Computed values

Mn3Re3Cd2Ge4 [Cmmm] was studied in PBEsol (remark: doubtful: the cell and its end members may not have kept one structure), where its Mn₃CdGe₂–Re₃CdGe₂ mixing energy (P6/mmm endmembers as reference) equals -5.166 meV atom⁻¹.